Computed values

CuIrLa6 in Amm2, No. 38
functional: r²SCAN
atomic volume: 31.6 Å³/atom